Simulation summary

Q: What does r²SCAN with HSE06 band edges give for a potassium antisite on the silver site (K<sub>Ag</sub>) in K<sub>2</sub>AgSb<sub>3</sub>O<sub>9</sub> in Pn-3 (in the growth that favours it most)?
A: The formation energy with Fermi level at valence band top (charge 0) is 0.12 eV.

Task: estimate the r²SCAN+rVV10 result for the (001) surface of C<sub>6</sub>H<sub>4</sub>Cl<sub>3</sub>CsN<sub>2</sub>O<sub>3</sub> in P2<sub>1</sub>/m (terminated by Cl (out of HCl), with Cl, C, C, H (out of HCl) and N beneath, from the bulk band edges).
Answer: electron affinity 2.4 eV

Task: estimate the r²SCAN with HSE06 band edges result for a missing oxygen atom (v<sub>O</sub>) in barium zirconate (BaZrO<sub>3</sub>) in I4/mcm (site 4a at 0 0 0.25, in the growth that favours it most) (remark: further charges may be stable).
Answer: formation energy with Fermi level at valence band top (charge +2) -6.59 eV, formation energy with Fermi level at valence band top (charge +1) -3.19 eV and formation energy with Fermi level at valence band top (charge 0) 1.06 eV

Task: estimate the r²SCAN with HSE06 band edges result for tin-site aluminum (Al<sub>Sn</sub>) in Sr<sub>6</sub>SnO<sub>8</sub> (strontium tin oxide) in Fm-3m (remark: further charges may be stable).
Answer: emission width at 300 K (electron capture at charge 0) 0.68 eV

Q: What does HSE06 hybrid DFT give for B on Ga's site next to Mg on Ga's site in zinc-blende GaAs in F-43m?
A: The binding energy (positive if they attract) (Fermi level at the valence band's top) is 0.06 eV, the binding energy (positive if they attract) (Fermi level at mid-gap) is 0.06 eV, the binding energy (positive if they attract) (Fermi level at the conduction band's bottom) is 0.06 eV and the binding energy (positive if they attract) (between neutral defects) is 0.06 eV.

Task: estimate the r²SCAN+rVV10 with HSE06 band edges result for yttrium-site chromium (Cr<sub>Y</sub>) in YAuS<sub>2</sub> (yttrium gold sulfide) in R-3m (in the growth that favours it most).
Answer: formation energy with Fermi level at valence band top (charge 0) 0.50 eV, formation energy with Fermi level at valence band top (charge -1) 2.78 eV and formation energy with Fermi level at valence band top (charge -2) 6.07 eV

Task: estimate the r²SCAN with HSE06 band edges result for copper-site chromium (Cr<sub>Cu</sub>) in AgCuCdSiSe<sub>4</sub> in I-4 (remark: further charges may be stable).
Answer: zero phonon line (hole capture at charge 0) 0.95 eV, relaxation energy (hole capture at charge 0) 0.13 eV, emission peak if radiative (hole capture at charge 0) 0.82 eV and emission width at 300 K (hole capture at charge 0) 0.19 eV

Q: What does r²SCAN+rVV10 give for the (010) surface of Hg<sub>4</sub>TeSe<sub>3</sub> in Pmn2<sub>1</sub> (HgTe-terminated, with HgSe beneath)?
A: The outer atoms move out from slab middle (Te) is 0.34 Å and the outer atoms move out from slab middle (Hg) is -0.73 Å.

Q: What does r2SCAN meta-GGA give for the (100) surface of Sc3AgZn2 in P4/mmm (ending in AgZn2 over 3 Sc)?
A: The work function is 4.2 eV.

Q: What does r2SCAN meta-GGA give for the (110) surface of ZrGe<sub>2</sub>O<sub>6</sub> in C2/c (GeO<sub>2</sub>-terminated, with O beneath, from the bulk band edges)?
A: The electron affinity is 3.5 eV.

Task: estimate the HSE06 hybrid DFT result for the (01-1) surface of In<sub>4</sub>Sn<sub>3</sub>O<sub>12</sub> (indium tin oxide) in P1 (terminated by 2 O, with O, 2 O and InO beneath, from the bulk band edges).
Answer: electron affinity 5.3 eV

Q: What does r²SCAN with HSE06 band edges give for silicon-site aluminum (Al<sub>Si</sub>) in Cu<sub>2</sub>CdSiSe<sub>2</sub>S<sub>2</sub> in C2 (in the growth that favours it most)?
A: The formation energy with Fermi level at valence band top (charge 0) is 1.28 eV and the formation energy with Fermi level at valence band top (charge -1) is 1.38 eV.